DFT results

[DFT (r2SCAN)] α-quartz GeO2 (P3121), F on O's site: dNN(F–Ge) at q = -1 = 1.90 Å, fluorine displacement from the lattice site in the -1 charge state = 1.39 Å
[hybrid DFT (HSE06)] cristobalite-like GeSe2 (I-42d), substitutional F on the Se site: dNN(F–Ge) at q = +1 = 2.00 Å, fluorine displacement from the lattice site in the +1 charge state = 0.97 Å, dNN(F–Ge) at q = 0 = 1.76 Å, fluorine displacement from the lattice site in the 0 charge state = 0.87 Å, dNN(F–Ge) at q = -1 = 1.75 Å, fluorine displacement from the lattice site in the -1 charge state = 1.09 Å